* NiRh<sub>2</sub>MgC (space group P4/mmm, no. 123), -0.8% (110) biaxial strain: OFR2 DOS within ~0.2 eV of E<sub>F</sub> 0.276 states/eV per atom, strain-induced change in total energy 1.820 meV/atom, ⟨σ<sub>∥</sub>⟩ (tension positive) -2.852 GPa
* ScInOSe2 (space group P4/nmm): DFT-r2SCAN ρ 5.364 g/cm³, average nearest-neighbor distance 2.412 Å, lattice parameter along the a axis 3.668 Å, unit cell dimension c 15.36 Å, average distance from the Sc site to its 4 nearest neighbors 2.095 Å
* Al<sub>4</sub>P<sub>3</sub>As (space group Amm2, no. 38), -1.5% (010) biaxial strain: PET-OMat-S (machine-learned potential) volume per atom 21.1 Å³/atom
* HgMg<sub>4</sub>O<sub>5</sub> (space group C2/m, no. 12): DFT-r2SCAN (remark: without LO-TO splitting) maximum zone-center phonon frequency (no LO-TO splitting) 587 cm⁻¹
* Pt<sub>9</sub>TiHf<sub>2</sub> (space group P-3m1, no. 164), -0.75% (0001) biaxial strain: DFT-PBEsol DOS within ~0.4 eV of E<sub>F</sub> 0.449 states/eV per atom, strain-induced change in total energy 2.852 meV/atom, ⟨σ<sub>∥</sub>⟩ (tension positive) -3.986 GPa
* NbTaSrCaBa<sub>2</sub>O<sub>9</sub> (space group P3m1, no. 156): DFT-r2SCAN frequency of the highest optical mode at Γ in the computed cell 852.2 cm⁻¹
* Sn<sub>2</sub>Ti<sub>2</sub>O<sub>7</sub> (space group C2/m, no. 12): MACE-MPA-0 (machine-learned potential) modulus of rigidity (Hill average) 25.56 GPa, aggregate Young's modulus Y (VRH) 63.40 GPa, ν<sub>VRH</sub> 0.240, longitudinal sound velocity v<sub>l</sub> (polycrystalline) 4.114 km s⁻¹, transverse sound velocity v<sub>t</sub> of the polycrystalline aggregate 2.405 km s⁻¹, elastic Debye temperature θ<sub>D</sub> 320.5 K
* SnInBaH (space group P3m1, no. 156): SCAN volume per atom 26.6 Å³/atom
* Al<sub>2</sub>ZnGeN<sub>4</sub> (space group Pm, no. 6): DFT-r2SCAN theoretical minimum direct band gap 2.020 eV
* ScAlN2 (space group P4/mmm), at 1.5 GPa: DFT-HSE06 lattice parameter along the a axis 3.037 Å, unit cell dimension c 4.303 Å, ρ 4.181 g/cm³, average nearest-neighbor distance 2.148 Å, smallest first-neighbour distance of scandium 2.148 Å, maximum distance from Sc to its first-shell neighbors 2.152 Å
* Ga<sub>2</sub>NbZrSb<sub>2</sub> (space group P4mm, no. 99): PET-OMat-S (machine-learned potential) volume per atom 20.7 Å³/atom
* Sn<sub>2</sub>GeSi (space group Cm, no. 8): RPA@r²SCAN (remark: doubtful: it includes the strain energy of another functional's geometry) formation energy per atom 0.28 eV per atom
* MoTa<sub>3</sub>O<sub>6</sub> (space group R3, no. 146): DFT-r2SCAN ρ 10.83 g/cm³, average nearest-neighbor distance 2.091 Å, lattice parameter along the a axis 4.843 Å, unit cell dimension c 16.64 Å, average distance from the Ta site to its 6 nearest neighbors 2.113 Å
* Sn2Cd2STe2Se (space group Pm), on the lattice of Sn2Ge2STe2Se: rVV10 minimum optical phonon frequency ω<sub>min</sub> at the Γ point (imaginary modes negative) 23.42 cm⁻¹
* CdCuAgSiTe<sub>4</sub> (space group I-4, no. 82): DFT-HSE06 theoretical bandgap 1.16 eV
* BeO (space group F-43m), -3% biaxial strain in the (001) plane: DFT-PBEsol minimum optical phonon frequency ω<sub>min</sub> at the Γ point (imaginary modes negative) 751.4 cm⁻¹, mean high-frequency relative permittivity 3.131, average κ<sub>L</sub> at 300 K 485.8 W/(m·K), lattice contribution to the thermal conductivity normal to the c axis at 300 K 491.5 W/(m·K), c-axis lattice thermal conductivity at 300 K 474.5 W/(m·K), orientation-averaged phonon thermal conductivity at 300 K for isotopically pure material 497.5 W/(m·K) [experiment: unstrained BeO (P63mc): thermal conductivity 2.1 W/(cm K) (ceramic, 98% BeO), thermal conductivity 2.1 W/(cm K) (density 2.8 g/cm3); unstrained BeO (bromellite, P63mc): thermal conductivity 370 W/(m K) (in the basal plane); unstrained BeO (wurtzite, P63mc): electronic permittivity 3]
* Sn2GeSi9 (space group P3m1): DFT-PBEsol (remark: without LO-TO splitting) maximum zone-center phonon frequency (no LO-TO splitting) 468 cm⁻¹
* Ta2AuZn (space group P4/mmm): DFT-r2SCAN theoretical bandgap 0.00 eV
* Sn<sub>2</sub>Rh (space group I4/mcm, no. 140), +2% equibiaxial strain in (001), other strain components zero: DFT-HSE06 minimum optical phonon frequency ω<sub>min</sub> at the Γ point (imaginary modes negative) 80.40 cm⁻¹
* In<sub>6</sub>Au<sub>2</sub>AgNi<sub>3</sub> (space group R-3, no. 148), +1.5% (0001) biaxial strain: PBEsol+DMFT theoretical bandgap 0.00 eV
* GaSc<sub>2</sub>YN<sub>4</sub> (space group Pmm2, no. 25): DFT-PBEsol bulk modulus B 139 GPa
* Al<sub>2</sub>Ga<sub>3</sub>P<sub>4</sub>Sb (space group R3m, no. 160): r²SCANh volume per atom 21.8 Å³/atom
* Ti2ZrNi4Sb4 (space group I-42m): DFT-r2SCAN electron effective mass m* 1.30 m_0
* PbOsNbLi (space group F-43m, no. 216): PBEsol+DMFT max. long-lived d moment (PM state) 0.000 Bohr magnetons, largest instantaneous d-shell magnetic moment 1.696 Bohr magnetons